First-principles data

magnesium zinc oxide Mg₅ZnO₆ (space group #12), neutral vacancy on the Mg sublattice (site 3 of 3), 24-atom cell, chemical potentials of the pure elements by MACE-MPA-0 (machine-learned potential) => ΔEf 7.1 eV
D019 YAl₃ (space group #194), neutral Al on the Y site, Y-rich case, periodic cell with 24 atoms by rev-vdW-DF2 (remark: doubtful: it includes the strain energy of another functional's geometry) => ΔEf 3.1 eV
potassium zinc hydride K₃ZnH₅ (space group #140), neutral vacancy on the Zn sublattice, 36-atom cell, chemical potentials of the pure elements by PBE (remark: doubtful: it includes the strain energy of another functional's geometry) => ΔEf 3.7 eV
scandium cobalt germanide Sc₄Co₇Ge₆ (space group #229), neutral vacancy on the Ge sublattice, 34-atom cell, chemical potentials of the pure elements by r2SCAN => ΔEf 3.5 eV
fcc Cu, neutral Cu interstitial, 27-atom cell, chemical potentials of the pure elements by GFN1-xTB (tight binding) => ΔEf 2.2 eV
MgAl₂SiO₆ (space group #164), neutral Mg on the Si site, 40-atom cell, chemical potentials of the pure elements by PBE+D3(BJ) => ΔEf 2.3 eV
hafnium zirconium titanium oxide HfZr₂TiO₈ (space group #111), neutral vacancy on the Zr sublattice, 24-atom cell, chemical potentials of the pure elements by PBE (remark: doubtful: it includes the strain energy of another functional's geometry) => ΔEf 16.7 eV
Y3Sc2InP6 (space group P3m1), neutral Y vacancy (site 3 of 3), 48-atom cell, from the pure elements by LDA (remark: doubtful: it includes the strain energy of another functional's geometry) => ΔEf 6.3 eV
MoSeTe (space group #187), neutral Mo interstitial, 24-atom supercell at -0.75% equibiaxial strain parallel to (0001), pure elements as reservoirs by LDA (remark: doubtful: it includes the strain energy of another functional's geometry) => ΔEf 2.7 eV
Hf₂ZrCN₂ (space group #44), neutral vacancy on the Zr sublattice, 30-atom cell, chemical potentials of the pure elements by r2SCAN => ΔEf 3.8 eV
hafnium zirconium oxide HfZrO₄ (space group #11), neutral interstitial H, 24-atom cell, chemical potentials of the pure elements by PBE (remark: doubtful: it includes the strain energy of another functional's geometry) => ΔEf 3.0 eV
In₃P₂As (space group #119), neutral P on the As site, 30-atom cell, chemical potentials of the pure elements by PW91 (remark: doubtful: it includes the strain energy of another functional's geometry) => ΔEf -0.1 eV
lanthanum oxide La₂O₃ (space group #12), neutral vacancy on the O sublattice (4-fold site), in-plane strain: -2.4% biaxial, plane: (101̄0), cell size: 30 atoms, μ_O at the O-rich limit by MACE-MPA-0 (machine-learned potential) => ΔEf 6.0 eV
In₇P₂As₅ (space group #160), neutral As on the P site (site 2 of 2), 42-atom cell, chemical potentials of the pure elements by PBEsol => ΔEf 0.0 eV
Ge3Si (space group P3m1), neutral O interstitial, 32-atom cell, Si-rich by SevenNet-0 (machine-learned potential) => ΔEf -2.0 eV
intermetallic MgAl₃ (space group #65), neutral vacancy on the Al sublattice (next to 10 Al and 2 Mg), Al-rich case, periodic cell with 32 atoms by PET-MAD-S 1.6 (machine-learned potential) => ΔEf 0.7 eV